RbBa3Bi4O12 (space group R-3c) / r2SCAN / smallest eigenvalue of the plasma frequency tensor 3.61 eV / flat-surface absorptance averaged over the solar spectrum 53 % / −Re(ε)/Im(ε) at a wavelength of 633 nm 0.00 / power reflection coefficient at 633 nm 1 % / luminous transmittance in daylight (10 nm film) 90 % / polarization contrast in reflectance at 633 nm 0 points
BaCd2Pb2 (space group I4/mmm), wavelength: 532, thickness: 10 / PBEsol / smallest eigenvalue of the plasma frequency tensor 3.52 eV / power reflection coefficient at 532 nm 59 % / −Re(ε)/Im(ε) at a wavelength of 532 nm 0.42 / CIE 1976 lightness (L*) 81 / CIE a* -2 / CIE 1976 colour parameter b* 4
Lu2C2IBr (space group Cm) / r2SCAN+rVV10 / smallest eigenvalue of the plasma frequency tensor 0.52 eV / flat-surface absorptance averaged over the solar spectrum 58 % / −Re(ε)/Im(ε) at a wavelength of 633 nm 0.00 / power reflection coefficient at 633 nm 34 %
Pt4Al5Si3 (space group P-42m), wavelength: 585, thickness: 10 / PBEsol / smallest eigenvalue of the plasma frequency tensor 5.48 eV / ωp,mid/ωp,max (principal values) 1
ZrHg3 (space group Pm-3m) / r2SCAN / smallest eigenvalue of the plasma frequency tensor 4.77 eV / flat-surface absorptance averaged over the solar spectrum 42 % / −Re(ε)/Im(ε) at a wavelength of 633 nm 0.00 / power reflection coefficient at 633 nm 57 %
ZrPt (space group Pm-3m) / r2SCAN / smallest eigenvalue of the plasma frequency tensor 6.92 eV / flat-surface absorptance averaged over the solar spectrum 33 % / −Re(ε)/Im(ε) at a wavelength of 633 nm 1.25 / power reflection coefficient at 633 nm 72 % / luminous transmittance in daylight (10 nm film) 50 % / polarization contrast in reflectance at 633 nm 0 points
Y3Cu4Ge4 (space group Immm), wavelength: 300, thickness: 10 / PBEsol / smallest eigenvalue of the plasma frequency tensor 2.50 eV / power reflection coefficient at 300 nm 48 % / −Re(ε)/Im(ε) at a wavelength of 300 nm 0.14 / CIE 1976 lightness (L*) 74 / CIE a* 0.00 / CIE 1976 colour parameter b* -3
NaLaRhH6 (space group Pmmm), wavelength: 633, thickness: 10 / r2SCAN+rVV10 / smallest eigenvalue of the plasma frequency tensor 0.90 eV / width of the transparency window above the lowest plasmon 0.66 eV / power reflection coefficient at 633 nm 39 % / −Re(ε)/Im(ε) at a wavelength of 633 nm 0.00 / CIE 1976 lightness (L*) 62 / CIE a* 8
Rb4HgC16 (space group P-3m1) / r2SCAN / smallest eigenvalue of the plasma frequency tensor 0.24 eV / flat-surface absorptance averaged over the solar spectrum 52 % / −Re(ε)/Im(ε) at a wavelength of 633 nm 1.04 / power reflection coefficient at 633 nm 47 % / luminous transmittance in daylight (10 nm film) 88 % / polarization contrast in reflectance at 633 nm 7 points
Li9Cu4Cl7 (space group Cmmm) / r2SCAN / smallest eigenvalue of the plasma frequency tensor 0.00 eV / flat-surface absorptance averaged over the solar spectrum 56 % / ωp,mid/ωp,max (principal values) 0.79
Ta3N4 (space group Pm-3m) / r2SCAN / smallest eigenvalue of the plasma frequency tensor 7.78 eV / flat-surface absorptance averaged over the solar spectrum 31 % / −Re(ε)/Im(ε) at a wavelength of 633 nm 1.54 / power reflection coefficient at 633 nm 62 %
ZrPtP (space group Pnma), wavelength: 633, thickness: 10 / PBEsol / smallest eigenvalue of the plasma frequency tensor 2.59 eV / ωp,mid/ωp,max (principal values) 0.94 / power reflection coefficient at 633 nm 50 % / −Re(ε)/Im(ε) at a wavelength of 633 nm 0.00 / CIE 1976 lightness (L*) 76 / CIE a* -1
Y2RuH2 (space group I4/mmm), wavelength: 633, thickness: 10 / PBE / smallest eigenvalue of the plasma frequency tensor 2.60 eV / power reflection coefficient at 633 nm 54 % / −Re(ε)/Im(ε) at a wavelength of 633 nm 0.02 / CIE 1976 lightness (L*) 76 / CIE a* 0.00 / CIE 1976 colour parameter b* 17
Mg2PdGa (space group P63/mmc), wavelength: 633, thickness: 10 / PBEsol / smallest eigenvalue of the plasma frequency tensor 3.62 eV / ωp,mid/ωp,max (principal values) 1 / power reflection coefficient at 633 nm 65 % / −Re(ε)/Im(ε) at a wavelength of 633 nm 0.31 / CIE 1976 lightness (L*) 81 / CIE a* 5
Rh5CdZnIn37 (space group P4), wavelength: 633, thickness: 10 / r2SCAN / smallest eigenvalue of the plasma frequency tensor 2.51 eV / ωp,mid/ωp,max (principal values) 1 / power reflection coefficient at 633 nm 72 % / −Re(ε)/Im(ε) at a wavelength of 633 nm 0.65 / CIE 1976 lightness (L*) 87 / CIE a* 0.00
BaNb3O7 (space group I-4m2) / r2SCAN / smallest eigenvalue of the plasma frequency tensor 0.32 eV / flat-surface absorptance averaged over the solar spectrum 45 % / luminous transmittance in daylight (200 nm film) 3 %
MgPd2Sn (space group Fm-3m), wavelength: 633, thickness: 10 / PBE / smallest eigenvalue of the plasma frequency tensor 7.14 eV / width of the transparency window above the lowest plasmon 0.00 eV / power reflection coefficient at 633 nm 40 % / −Re(ε)/Im(ε) at a wavelength of 633 nm 0.53 / CIE 1976 lightness (L*) 59 / CIE a* 9
YNiSi2 (space group Cmcm), wavelength: 633, thickness: 10 / PBEsol / smallest eigenvalue of the plasma frequency tensor 3.86 eV / power reflection coefficient at 633 nm 54 % / −Re(ε)/Im(ε) at a wavelength of 633 nm 0.00 / CIE 1976 lightness (L*) 78 / CIE a* 0.00 / CIE 1976 colour parameter b* 0.00
CsOs3O9 (space group P6/mmm), wavelength: 633, thickness: 10 / r2SCAN / smallest eigenvalue of the plasma frequency tensor 4.37 eV / width of the transparency window above the lowest plasmon 0.37 eV / power reflection coefficient at 633 nm 88 % / −Re(ε)/Im(ε) at a wavelength of 633 nm 6.62 / CIE 1976 lightness (L*) 73 / CIE a* 46
Pd5InSb (space group P4/mmm), wavelength: 633, thickness: 10 / PBE / smallest eigenvalue of the plasma frequency tensor 3.06 eV / power reflection coefficient at 633 nm 69 % / −Re(ε)/Im(ε) at a wavelength of 633 nm 0.69 / CIE 1976 lightness (L*) 85 / CIE a* 0.00 / CIE 1976 colour parameter b* 7
Pd3Al (space group Cmcm), wavelength: 532, thickness: 10 / PBEsol / smallest eigenvalue of the plasma frequency tensor 4.42 eV / power reflection coefficient at 532 nm 57 % / −Re(ε)/Im(ε) at a wavelength of 532 nm 0.34 / CIE 1976 lightness (L*) 80 / CIE a* 0.00 / CIE 1976 colour parameter b* 4
calcium diazenide (space group C2/c) / r2SCAN+rVV10 / smallest eigenvalue of the plasma frequency tensor 3.13 eV / flat-surface absorptance averaged over the solar spectrum 24 % / luminous transmittance T_lum at a film thickness of 20 nm 63 %
KBa3F6 (space group R-3m) / r2SCAN / smallest eigenvalue of the plasma frequency tensor 0.01 eV / flat-surface absorptance averaged over the solar spectrum 73 %
ThSbN (space group I4/mmm), wavelength: 1064, thickness: 10 / r2SCAN / smallest eigenvalue of the plasma frequency tensor 1.13 eV / power reflection coefficient at 1064 nm 64 % / −Re(ε)/Im(ε) at a wavelength of 1064 nm 1.39 / CIE 1976 lightness (L*) 70 / CIE a* 19 / CIE 1976 colour parameter b* 6
AgO (space group P42/mmc), wavelength: 633, thickness: 200 / PBEsol / smallest eigenvalue of the plasma frequency tensor 3.02 eV / ωp,mid/ωp,max (principal values) 0.74 / width of the transparency window above the lowest plasmon 0.35 eV / power reflection coefficient at 633 nm 15 % / −Re(ε)/Im(ε) at a wavelength of 633 nm 0.00 / CIE 1976 lightness (L*) 57
thorium monotelluride (space group P-6m2) / r2SCAN+rVV10 / smallest eigenvalue of the plasma frequency tensor 0.83 eV / flat-surface absorptance averaged over the solar spectrum 51 % / −Re(ε)/Im(ε) at a wavelength of 633 nm 0.31 / power reflection coefficient at 633 nm 34 % / luminous transmittance in daylight (200 nm film) 1 % / polarization contrast in reflectance at 633 nm 33 points
Y2MgSn (space group Fm-3m), wavelength: 633, thickness: 10 / PBEsol / smallest eigenvalue of the plasma frequency tensor 3.67 eV / power reflection coefficient at 633 nm 51 % / −Re(ε)/Im(ε) at a wavelength of 633 nm 0.00 / CIE 1976 lightness (L*) 78 / CIE a* 0.00 / CIE 1976 colour parameter b* -2
MgNi3Si7 (space group R-3c), wavelength: 350, thickness: 10 / PBEsol / smallest eigenvalue of the plasma frequency tensor 3.39 eV / ωp,mid/ωp,max (principal values) 1 / power reflection coefficient at 350 nm 59 % / −Re(ε)/Im(ε) at a wavelength of 350 nm 0.28 / CIE 1976 lightness (L*) 83 / CIE a* -1
ZnB2N2 (space group R-3m) / r2SCAN+rVV10 / smallest eigenvalue of the plasma frequency tensor 0.93 eV / flat-surface absorptance averaged over the solar spectrum 61 % / −Re(ε)/Im(ε) at a wavelength of 633 nm 0.00 / power reflection coefficient at 633 nm 8 %
copper(II) selenide (space group P-6m2) / r2SCAN+rVV10 / smallest eigenvalue of the plasma frequency tensor 1.58 eV / flat-surface absorptance averaged over the solar spectrum 59 % / −Re(ε)/Im(ε) at a wavelength of 633 nm 0.00 / power reflection coefficient at 633 nm 27 %
MgIn2Te3 (space group I4/mmm) / r2SCAN+rVV10 / smallest eigenvalue of the plasma frequency tensor 2.68 eV / flat-surface absorptance averaged over the solar spectrum 50 % / −Re(ε)/Im(ε) at a wavelength of 1064 nm 3.29 / power reflection coefficient at 1064 nm 70 % / luminous transmittance in daylight (10 nm film) 29 % / polarization contrast in reflectance at 1064 nm 67 points
Sn3TaS2 (space group R3m), wavelength: 633, thickness: 10 / r2SCAN / smallest eigenvalue of the plasma frequency tensor 2.89 eV / power reflection coefficient at 633 nm 77 % / −Re(ε)/Im(ε) at a wavelength of 633 nm 0.69 / CIE 1976 lightness (L*) 88 / CIE a* 2 / CIE 1976 colour parameter b* 6